First-principles data

[r2SCAN+rVV10] substrate-free HfO2 film 6 cation layers thick, cut parallel to the (001) plane of the monoclinic P21/c crystal, with 1 adsorbed HF per face in a 26 Å² surface unit cell (remark: not checked against measurements; sensitive to the arrangement of H): abs. face-to-face vacuum-level offset = 0.00 eV, ionisation energy change ΔIE from the bare film (bulk band-edge reference, two-face average) = 0.09 eV
[rev-vdW-DF2] CCHCHCHCCHCHC* dissociation into CCHCHCHC* and CHCHC* on N-precovered Rh(111) (4.0 N/nm²), cell cross-section 1.01 nm^2 (remark: not checked against measurements; the layer rearranges into a higher form than its reference, and a lower one may exist): reaction energy relative to isolated adsorbed species, without coadsorbate interactions = 0.23 eV
[LAK on r2SCAN geometries] amorphous indium gallium zinc oxide with an atomic ratio of In:Ga:Zn = 3:1:2, In atom (neighbours O at 2.05, 2.08, 2.08, 2.25 and 2.41 Å; nearest metal Zn at 2.85 Å; 5.02 Å from the defect) at an O vacancy holding one H (charge 0; as H on metal; the missing O was bonded to 2 In, 1 Ga and 1 Zn; nearest metals Zn at 1.9 Å, Ga at 2.0 Å, In at 2.1 Å, In at 2.2 Å and Ga at 3.7 Å) (remark: a learned potential made the glass; it may ionize in a larger cell; this form is never the stable one in HSE06): s-like net spin within the atom's PAW radius = 0.003 electrons, spin-up minus spin-down p occupancy of the atom's PAW sphere = 0.000 electrons, d contribution to the atomic spin moment inside the PAW sphere = 0.000 electrons
[PBE0-D3(BJ)//ωB97X-D3(BJ)] dissociative attachment process e + GeH3F → H + GeH2F⁻ in the gas phase (remark: not checked against measurements): E_th (thermochemical, 0 K) = 1.47 eV
[RPBE//rev-vdW-DF2] CH2C(C)O(a) → CH2CO(a) + C(a) on the ruthenium (10-15) surface (remark: not checked against measurements): reaction energy relative to isolated adsorbed species, without coadsorbate interactions = 0.72 eV
[transition-state theory on r2SCAN+rVV10] clean copper (111) surface, H2O adsorbed on a full inhibitor layer of iodoethane (bound by EtI → C2H5* + I*; 2.7 per nm²), surface cell area 1.48 nm², p = 10 Pa (remark: this method missed its lab check on layers' densities and losses): log10 θ_mol,eq (fractional, non-reactive) at 250 °C = -10.4
[RPBE on rescaled r2SCAN geometries] hexagonal Si2V (P6222, #180), free-standing 0.21 nm thick (0001) film, thickness 1 ML, temperature 300 K, current direction [10-10] (remark: not checked against measurements): G_ball/W = 3.39 G₀/nm, ballistic conductance normalised to cross-sectional area = 1.23 ×10¹⁵ S/m², bulk-normalized ballistic conductance per area = 3.01, σ/σ_bulk in the constant relaxation time approximation with τ = τ_bulk = 9.75, majority-spin fraction of the ballistic conductance = 44 %
[ωB97M-V//ωB97X-D3(BJ)] fragmentation pathway [SOF2]⁺ → SOF + [F]⁺ (gas phase) (remark: not checked against measurements): reaction energy for dissociation at 0 K = 9.27 eV
[r2SCAN meta-GGA] amorphous indium gallium zinc oxide with an atomic ratio of In:Ga:Zn = 5:1:6, In atom (bonded to 5 O at 2.08 to 2.17 Å), quenched structure 4, no defects (remark: such values missed their lab check, which had only other elements; a learned potential made the glass): indium-115 quadrupolar coupling C_Q = 116 MHz, electric-field-gradient (EFG) asymmetry η = 0.66
[HSE06 hybrid DFT] tetragonal (P42/nmc) ZrO2 with Ba on 3.12% of the cation sites and compensating vacancies on 1.56% of the O sites, stress-free, one quasi-random Zr31BaO63 cell (remark: not checked against measurements; the tetragonal cell is distorted, and is tetragonal only on average): theoretical band-gap energy (counting any defect levels) = 5.5 eV
[r2SCAN meta-GGA] amorphous gallium-zinc oxide (1:1 Ga:Zn), Ga atom (neighbours O at 1.86, 1.88 and 1.94 Å; nearest metal Zn at 2.77 Å; 3.88 Å from the defect) with the most spin in its sphere at an O vacancy holding one H (charge 0; as H on metal; the missing O was bonded to 1 Ga and 3 Zn; nearest metals Zn at 2.0 Å, Zn at 2.0 Å, Ga at 2.0 Å, Zn at 2.1 Å and Zn at 3.6 Å) (remark: not checked against measurements; a learned potential made the glass; this method's Ga and In couplings were 30 to 70% too small in two measured radicals; the isotropic part lacks core polarization; this form is never the stable one in HSE06): isotropic ⁶⁹Ga hyperfine interaction A_iso = 1954 MHz, principal value of A(⁶⁹Ga) with the smallest magnitude = 1890 MHz, ⁶⁹Ga hyperfine tensor eigenvalue of second-largest magnitude = 1895 MHz, ⁶⁹Ga HFC tensor principal value of greatest magnitude = 2078 MHz
[r2SCAN meta-GGA] CoAl (Pm-3m), interstitial F, most stable site, F next to 2 Al and 2 Co (remark: run without spin, though r2SCAN would give the crystal moments; rough, from a coarse k-mesh): Ω_rel = 13.4 Å³